First-principles data

PBEsol on rescaled r2SCAN geometries predicts that a freestanding [110]-oriented nanowire, 0.43 nm in diameter, of cubic wolfram [No. 229] (4 atoms per repeat) (remark: not checked against measurements) has an excess energy over the bulk crystal (0 K) of 3.454 eV/atom and an excess energy per nominal surface area (0 K) of 3.73 J/m².